[r2SCAN+rVV10] Re(0001) slab: εd (surface-layer Re, EF = 0) = -0.39 eV
[HSE06] 4H-SiC (P63mc), vacancy of Si next to interstitial F, 4H polytype, charge -2, spin 1/2, on the quasi-cubic site of Si, about Cs symmetry, nucleus: Si with 4 C at 1.83 to 1.90 Å, 1.83 Å from the atom with the most spin (remark: the isotropic part lacks core polarization): isotropic ²⁹Si hyperfine parameter A_iso = 33.1 MHz, anisotropic ²⁹Si hyperfine constant b (A∥ = a + 2b) = 1.13 MHz
[vdW-DF2] F₂ adsorbed on the Ru(0001)(2×2)-O surface with O in hcp hollows at 1/4 ML, coverage 0.99 per nm², reacted: split into 2 × F (on Ru), 1 F-F bond opened: minimum F-Ru distance between adsorbate F and surface Ru = 1.97 Å
[transition-state theory on HSE06-D3(BJ)//r2SCAN+rVV10] clean Si(001)-2×1 having a lone antimony atom in the subsurface position just under the site, reaction AsH3(g) → AsH2* + H* (dissociative adsorption) at the two atoms of one dimer (bare Si and bare Si), 2.36 nm² cell (remark: r2SCAN+rVV10 missed its lab check on barriers; its electronic state is in doubt): log10(k/s⁻¹) from the adsorbed state at 1000 °C = 10.0
[transition-state theory on r2SCAN+rVV10] clean (110) facet of W, reaction Mo(PhEt)2 → C16H19Mo* + H* (by C-H scission; Mo(PhEt)2 = bis(ethylbenzene)molybdenum) at a full inhibitor layer of acetylacetone (enol) (bound by Hacac → C5H7O2* + ½ H2; 2.7 per nm²), 1.48 nm² cell, gas at 10 Pa (remark: not checked against measurements; an unconfirmed saddle; assumes that the H is carried off; with estimated vibrations): common logarithm of the net per-site reaction rate in s⁻¹ at 150 °C, competition from other reactions ignored = -11.7, common logarithm of the net per-site reaction rate in s⁻¹ at 250 °C, competition from other reactions ignored = -10.1, common logarithm of the net per-site reaction rate in s⁻¹ at 350 °C, competition from other reactions ignored = -8.9
[r2SCAN ΔSCF on r2SCAN+rVV10 geometries] hydrogen-passivated Si(100)-2×1 surface with a single H on every dimer atom, Zn atom (in CH3Zn; bonded to C, and to Si of the surface) of reacted ZnMe2 (split into CH3Zn (on Si) and CH3 (on Si)), coverage 0.85 per nm² (remark: not checked against measurements; other products may be lower): core-level Zn 2p3/2 binding-energy shift (relative to Zn bonded to 2 C in gaseous ZnMe2) = -1.37 eV, initial-state part of the Zn 2p3/2 shift (relative to Zn bonded to 2 C in gaseous ZnMe2) = 0.75 eV, final-state (screening) part of the Zn 2p3/2 shift (relative to Zn bonded to 2 C in gaseous ZnMe2) = -2.12 eV
[ωB97M-V//ωB97X-D3(BJ)] gas-phase ion-pair formation e⁻ + SiF3(NHMe) → SiF3⁻ + NHMe⁺ (rearranged) + e⁻ (remark: not checked against measurements): thermochemical reaction threshold ΔE(0 K) = 8.25 eV
[HSE06] polar orthorhombic (Pca21) HfO₂ with Ba on 3.12% of the cation sites and Nb on 6.25% of the cation sites, stress-free, one quasi-random Hf29Nb2BaO64 cell (remark: not checked against measurements): calculated VBM–CBM gap (counting any defect levels) = 4.44 eV
[r2SCAN+rVV10 on rescaled rev-vdW-DF2 geometries] Mo in place of one N atom 4.3 Å below the TiN(100) surface, Mo relaxes off the site (remark: the same calculation in rev-vdW-DF2 missed its lab check on pure metals): substitution energy (Mo taken from solid Mo, N returned to gaseous NH3 minus 3/2 H2) = 10.41 eV
[HSE06] m-ZrO₂, carbon interstitial, charge -1, spin 1/2, about C1 symmetry, nucleus: Zr with 7 O at 2.05 to 2.34 Å and 1 C at 2.47 Å, 2.47 Å from the atom with the most spin (remark: this charge is never the stable one): f-electron spin density integrated over the atomic PAW sphere = 0.002 electrons
[RPBE//rev-vdW-DF2] the reaction CH3CH(CH3)CH3* → CH3C(CH3)CH3* + H* on Si-terminated tetragonal WSi2(112) (remark: not checked against measurements): ΔEr (each adsorbed species calculated separately) = -0.57 eV
[r2SCAN] Ru2Si (Pnma), free-standing 0.99 nm thick (001) film, 16 atomic layers, both faces Si-terminated and cut 0.24 Å above the next Ru layer, 300 K, current along [010], by projection on atomic spheres: layer-resolved ballistic conductance fraction (layer 1 from the top, Si plane) = 0.8 %, layer-resolved ballistic conductance fraction (layer 2 from the top, Ru plane) = 10.3 %, layer-resolved ballistic conductance fraction (layer 3 from the top, Ru plane) = 10.5 %, layer-resolved ballistic conductance fraction (layer 4 from the top, Si plane) = 0.7 %, layer-resolved ballistic conductance fraction (layer 5 from the top, Ru plane) = 7.3 %, layer-resolved ballistic conductance fraction (layer 6 from the top, Ru plane) = 10.0 %
[transition-state theory on ωB97M-V//r2SCAN+rVV10] H/Si(001)-(2×1), reaction SiH4(g) + H* → SiH3* + H2(g) (exchange with a surface group; the two bonds swap partners) at a surface Ge atom next to Si, 2.36 nm² cell (remark: not checked against measurements): log10 of the rate in s⁻¹ per unoccupied site for gas-phase reactant at 1 Torr crossing the barrier at 400 °C = -15.0, log10 of the rate in s⁻¹ per unoccupied site for gas-phase reactant at 1 Torr crossing the barrier at 600 °C = -10.7, log10 of the rate in s⁻¹ per unoccupied site for gas-phase reactant at 1 Torr crossing the barrier at 800 °C = -7.9, log10 of the rate in s⁻¹ per unoccupied site for gas-phase reactant at 1 Torr crossing the barrier at 1000 °C = -6.0, log10(k/s⁻¹) from the adsorbed state at 400 °C = -7.9
[HSE06] L12 MgAg3 (Pm-3m), r2SCAN structure: ballistic conductance per unit area across the (001) plane = 0.825 ×10¹⁵ S/m², ballistic conductance per unit area across the (110) plane = 0.892 ×10¹⁵ S/m², ballistic conductance per unit area across the (111) plane = 0.875 ×10¹⁵ S/m²
[r2SCAN] cubic Y2O3 (Ia-3), Ru on Y's site, on the 8a site with 6 O neighbours at a mean 2.28 Å (remark: the spin is unsure): number of singly occupied orbitals in the +4 charge state = 1, number of singly occupied orbitals in the +3 charge state = 2, number of singly occupied orbitals in the +2 charge state = 3, number of singly occupied orbitals in the +1 charge state = 2, number of singly occupied orbitals in the 0 charge state = 1, number of singly occupied orbitals in the -1 charge state = 0.0
[r2SCAN] amorphous InGaZnO4 of low density (4.75 g/cm³), 8 O atoms (those within 4 Å of the defect) at interstitial H (charge -1; as H on metal; nearest metals In at 1.7 Å, Zn at 3.2 Å, Ga at 3.4 Å, Ga at 3.7 Å and Zn at 3.8 Å) (remark: not checked against measurements; a learned potential made the glass; usually not the lowest form at this charge; without the cell's charged background, about 0.2 eV higher per unit of positive charge): average defect-induced change in the initial-state O 1s binding energy of the same atoms = -0.22 eV
[r2SCAN+rVV10] amorphous AlF3, reaction Al* + 3 F* + 3 SiCl4(g) → Al vacancy + AlCl3(g) + 3 SiFCl3(g) at a top Al atom (originally bonded to 5 F), 1.39 nm² cell (remark: this method missed its lab check on which materials etch; one site of one small amorphous model): overall ΔE per removed atom = 3.43 eV
[r2SCAN with spin–orbit coupling + Boltzmann transport with a constant mean free path] Pt₅AgP (P4/mmm, No. 123), r2SCAN structure (remark: the same calculation in r2SCAN missed its lab check; the lattice has imaginary phonons at 295 K in one or more functionals; the mean Hall coefficient's sign depends on the scattering that is assumed): weak-field ordinary Hall coefficient at 295 K with the magnetic field along the a axis = 0.028 ×10⁻¹⁰ m³/C, ordinary Hall coefficient R0 in the low-field limit (T = 295 K, H ∥ c, negative for electrons) = 0.357 ×10⁻¹⁰ m³/C, low-field ordinary Hall constant at 295 K, averaged over field directions (positive if hole-like) = 0.138 ×10⁻¹⁰ m³/C
[r2SCAN-D4/SMD//B3LYP-D4 with no outer waters] formation of [Cu(NH₂OH)₂(H₂O)]⁺ from [Cu(NH₂OH)(H₂O)₃]⁺ and NH₂OH in water with loss of 2 H₂O, ligand, in any protonation state: hydroxylamine (remark: the same calculation in ωB97M-V/SMD missed its lab check; the method's mean absolute error on like measurements is 8.8 log units): log K for binding at 25 °C = 5.5
[r2SCAN-D4//ωB97X-D3(BJ)] gas-phase dissociative ionization e⁻ + VCp → V + Cp⁺ + 2 e⁻ (remark: not checked against measurements; a ground state's spin is unsure): thermochemical reaction threshold ΔE(0 K) = 12.20 eV
[HSE06] monoclinic HfO2 (P21/c), Ru on Hf's site, charge -3, spin 1/2, about C1 symmetry, nucleus: O with 3 Hf at 2.04 to 2.15 Å, 3.13 Å from the atom with the most spin (remark: this charge is never the stable one): oxygen-17 hyperfine interaction tensor eigenvalue closest to zero = -7.56 MHz, ¹⁷O A-tensor eigenvalue of intermediate magnitude = -7.61 MHz, oxygen-17 hyperfine interaction tensor eigenvalue farthest from zero = -14.2 MHz, core spin-polarisation contribution to A_iso(¹⁷O) = 1.47 MHz
[r2SCAN+rVV10] clean (110) facet of Mo, reaction [C4H10N]* + MoO2Cl2 → Cl* + [C4H10N]MoO2Cl* at a full inhibitor layer of butylamine (bound by BuNH2 → C4H10N* + ½ H2; 5.9 per nm²), 1.54 nm² cell (remark: not checked against measurements; the top may be a constrained point on the way into the layer): saddle-point energy relative to the isolated reactants = 1.39 eV
[r2SCAN] GaSb (F-43m, No. 216), (111) ISF, in a short supercell (remark: this method missed its lab check on alloys): fault energy per unit area = 47.8 mJ/m²
[r2SCAN] Ge-doped polar orthorhombic ZrO₂ (Pca2₁) with Ge on 6.25% of cation sites, (111) film at 0% biaxial strain, one quasi-random Zr30Ge2O64 cell, uniform polarization reversal with the polar and spacer layers swapping roles (remark: not checked against measurements): energy barrier for polarization reversal = 15.1 meV per formula unit, ΔE between final and initial polarization states, E_final − E_initial, with dopants kept on their original sites = 0.0 meV per formula unit, half of the polarisation reversal 2P_s along the c-axis = 40.4 μC cm⁻²
[ωB97M-V/SMD//B3LYP-D4] second intermediate in the aqueous oxidation of the Si-Ge bond of Si(SiH3)2(OH)-GeH3 (a cluster model of SiGe) by H2O2, 3 further explicit waters, etchant at 1 mol/L, multistep oxidation; at this point: adduct: WBI of the Si–Ge bond to the leaving group = 0.75, net atomic charge of the silicon centre from intrinsic atomic orbitals = 0.68 e, IAO-derived partial atomic charge on the Ge being displaced = 0.06 e
[r2SCAN+rVV10] clean (010) face of orthorhombic NiSi (Pnma, shortest axis b), Cl atom (bonded to Si of the surface) of reacted SiCl2 (split into ClSi (on Ni and Si) and Cl (on Si)), coverage 0.89 per nm² (remark: the thin slab distorts; the surface is metastable, as it has a lower form; other products may be lower): Cl–Si bond length to the surface = 2.09 Å, height above the topmost non-hydrogen atom of the adsorbate-free surface = 2.0 Å
[DD-r2SCAN] c-BN, nitrogen–boron divacancy, in its lowest form at each charge (remark: not checked against measurements): charge-state transition level (0/-1) referenced to the VBM = 2.66 eV, pressure coefficient of the energy separation from the VBM up to the (0/-1) level = -29 meV/GPa, d[EC − ε(0/-1)]/dP = 33 meV/GPa
[HSE06 on r2SCAN+rVV10 geometries] In-substituted m-phase Hf₀.₅Zr₀.₅O₂ (P21/c) with an In cation fraction of 12.5% and a compensating O-vacancy fraction of 3.12%, stress-free, one quasi-random Hf14Zr14In4O62 cell (remark: not checked against measurements): calculated VBM–CBM gap (counting any defect levels) = 5.13 eV
[r2SCAN+rVV10] hydrogenated amorphous SiCN with 39 atomic percent hydrogen (simulated as Si₃₆N₂₂C₂₈H₅₄), reaction Si-N + CH3OH → Si-OCH3 + H-N of one molecule with one Si-N bond, at one 1.76 Å bond picked as typical, with the attacked Si bonded to 4 N, and the leaving N to 1 H and 2 Si at angles of 112° and 113° to the bond, in the product (remark: the glass is a bond-switching model; other bonds change too): net atomic charge on the attacked Si (Bader) = 3.10 e, net atomic charge of the leaving N from Bader analysis = -1.60 e, net Bader charge on the reacting molecule's O = -1.44 e, q_Bader(transferred H) = 0.41 e
[rev-vdW-DF2] clean Cu₂O(111) surface, ordered monolayer of the phosphonic acid C11H26NO3P (R-PO(OH)2 → RPO3H* + H*, R = 11-aminoundecyl, H* on a surface anion), 3.23 molecules per nm², 1 per cell (remark: a non-stoichiometric surface may be more stable; includes a rearrangement of the surface): number of gauche dihedrals in the tail chains = 0 per cell, average number of bonds anchoring the adsorbate to the surface = 1 per molecule, adsorbate oxygen to surface copper bond length = 1.85 Å
[rev-vdW-DF2//r2SCAN+rVV10] hydrogen-passivated Ge(100)-2×1 surface with one hydrogen atom on each dimer atom, etch step (*Ge)2GeF2 + F2(g) → (*Ge)GeF3 + *GeF (F2 breaking the Ge-Ge back bond; once the site has reacted with 1 HF), 1.28 nm² cell (remark: not checked against measurements): energy change on forming the product from the separated reactants = -5.82 eV, reaction energy at the most favourable site found (product relative to separated reactants) = -5.98 eV
[harmonic transition-state theory on r2SCAN+rVV10//rev-vdW-DF2] the reaction HCHO* → CH2* + O* on Al/Ni-terminated NiAl(110) (remark: the same calculation in rev-vdW-DF2 missed its lab check on barriers): log10 of the forward rate constant in s⁻¹ at 200 °C = 6.9, log10 of the forward rate constant in s⁻¹ at 300 °C = 8.1, log10 of the forward rate constant in s⁻¹ at 400 °C = 8.9, log10 of the backward rate constant in site⁻¹ s⁻¹ at 300 °C and unit coverages = 1.8, log10 of the reaction probability per incident gas molecule at 300 °C = 0.0